- oxygen solute at the Σ5 (210)[001] coincidence-site-lattice symmetric tilt boundary in bcc molybdenum, Γ = 1/0.89 atoms/nm²: RPBE (remark: the same calculation in r2SCAN missed its lab check) solute trapping energy at the most stable trap site relative to an interstitial site in bulk Mo, negative if trapped -2.42 eV
- dissociative electron ionisation of an isolated CF3SH molecule giving neutral CF3S, H⁺ and 2 outgoing electrons, parent molecule: trifluoromethanethiol: r²SCAN-D4//ωB97X-D3(BJ) (remark: not checked against measurements) thermodynamic threshold (T = 0 K) 17.35 eV
- initially bare Ge(100), with buckled dimers (p(2×2)), after adsorbing 4.7 HBr per nm², 1.28 nm² cell: r²SCAN+rVV10 (remark: a rebuilt layer, which a real surface needn't reach) number of severed backbonds in the slab cell 2
- amorphous In-Ga oxide (In:Ga = 3:1), In atom (bonded to 6 O; 2.87 Å from the defect) at interstitial H (charge -1; as a hydroxyl; nearest metals In at 2.6 Å, Ga at 2.8 Å, Ga at 2.8 Å, In at 2.9 Å and Ga at 3.0 Å): r²SCAN (remark: such values missed their lab check, which had only other elements; a learned potential made the glass; it may ionize in a larger cell; metals trap two of the electrons, and in HSE06 such forms are almost never as stable as charge +1) ¹¹⁵In nuclear quadrupole coupling constant (C_Q) 130 MHz, quadrupolar asymmetry parameter η_Q 0.71